| Compound | Symmetry | Theory | Remark | Result |
|---|---|---|---|---|
| ZnSn2O5 | No. 63 | r²SCAN + spin-orbit coupling | - | intrinsic Seebeck coefficient along the a axis at 900 K -922 uV/K; Seebeck coefficient S_b of the undoped material at 900 K -882 uV/K; intrinsic c-axis thermopower at 900 K -194 uV/K |
| CaSn4Te5 | No. 71 | r²SCAN + spin-orbit coupling | The undoped crystal's own electrons and holes change the coefficient by 10 μV/K or more up to 10¹⁸ per cm³ at 600 K and up to 10¹⁹ at 900 K, and the second set's often at heavier doping and lower temperature too. Those values hang on the gap, and on giving electrons and holes the same relaxation time. r2SCAN usually makes a gap too narrow. HSE06 gives these bands a gap of 0.40 eV | intrinsic Seebeck coefficient along the a axis at 300 K 182 uV/K; intrinsic Seebeck coefficient along the a axis at 600 K 154 uV/K; intrinsic Seebeck coefficient along the a axis at 900 K 121 uV/K; Seebeck coefficient S_b of the undoped material at 300 K 47 uV/K; Seebeck coefficient S_b of the undoped material at 600 K -11 uV/K; Seebeck coefficient S_b of the undoped material at 900 K -8 uV/K |
| Ba2ZnSbP | P21/m | r²SCAN + spin-orbit coupling | The undoped crystal's own electrons and holes change the coefficient by 10 μV/K or more up to 10¹⁸ per cm³ at 600 K and up to 10¹⁹ at 900 K, and the second set's often at heavier doping and lower temperature too. Those values hang on the gap, and on giving electrons and holes the same relaxation time. r2SCAN usually makes a gap too narrow. HSE06 gives these bands a gap of 0.92 eV | Seebeck coefficient along the maximum-conductivity direction at zero doping and T = 600 K 356 uV/K; Seebeck coefficient along the maximum-conductivity direction at zero doping and T = 900 K 228 uV/K; intrinsic Seebeck coefficient along the second most conductive axis at 600 K -44 uV/K; intrinsic Seebeck coefficient along the second most conductive axis at 900 K -28 uV/K; S (undoped, third-best conducting axis, 600 K) -326 uV/K; S (undoped, third-best conducting axis, 900 K) -285 uV/K |
| indium(II) selenide | No. 139 | r²SCAN + spin-orbit coupling | The undoped crystal's own electrons and holes change the coefficient by 10 μV/K or more up to 10²⁰ per cm³ at 300 K, up to 10²⁰ at 600 K and up to 10²⁰ at 900 K, and the second set's often at heavier doping and lower temperature too. Those values, of which some even have their sign reversed, hang on the overlap, and on giving electrons and holes the same relaxation time. r2SCAN can close a real gap. HSE06 gives these bands a gap of 0.13 eV | intrinsic Seebeck coefficient along the a axis at 300 K 87 uV/K; intrinsic Seebeck coefficient along the a axis at 600 K 96 uV/K; intrinsic Seebeck coefficient along the a axis at 900 K 88 uV/K; intrinsic c-axis thermopower at 300 K -107 uV/K; intrinsic c-axis thermopower at 600 K -132 uV/K; intrinsic c-axis thermopower at 900 K -136 uV/K |
| BaIr2B2 | No. 139 | HSE06 + spin-orbit coupling | - | intrinsic Seebeck coefficient along the a axis at 300 K 7 uV/K; intrinsic Seebeck coefficient along the a axis at 600 K 15 uV/K; intrinsic Seebeck coefficient along the a axis at 900 K 19 uV/K; intrinsic c-axis thermopower at 300 K -12 uV/K; intrinsic c-axis thermopower at 600 K -23 uV/K; intrinsic c-axis thermopower at 900 K -33 uV/K |
| Bi2Cu2O2SeS | P4mm | HSE06 + spin-orbit coupling | - | S_undoped(600 K) -362 uV/K; S_undoped(900 K) -283 uV/K |
| LaCuSe2 | No. 14 | r²SCAN + spin-orbit coupling | - | S_undoped(600 K) -3 uV/K; S_undoped(900 K) -33 uV/K |
| Bi4SnS7 | No. 164 | HSE06 + spin-orbit coupling | - | intrinsic Seebeck coefficient along the a axis at 300 K -580 uV/K; intrinsic Seebeck coefficient along the a axis at 600 K -298 uV/K; intrinsic Seebeck coefficient along the a axis at 900 K -210 uV/K |